Calculated properties

According to r²SCAN molecular dynamics, the recoil ejection of F from the surface of (110) surface of molybdenum, initially bare, with 4.8 fluorine atoms added per square nanometer (individual trajectory of fluorine recoiling perpendicularly outward from the very top of the slab, initial kinetic energy 5.613 eV, 3 F–Mo bonds to the surface, 0 K, 0.84 nm² cell) (remark: the fragment may still share charge with the slab where its flight was stopped) has a displacement of F along the outward surface normal after 7.32 fs of 0.54 Å, a displacement of F along the outward surface normal after 15.6 fs of 1.07 Å, a displacement of F along the outward surface normal after 23.72 fs of 1.51 Å, a displacement of F along the outward surface normal after 35.4 fs of 2.04 Å, a displacement of F along the outward surface normal after 49.33 fs of 2.57 Å and a displacement of F along the outward surface normal after 62.14 fs of 3.02 Å.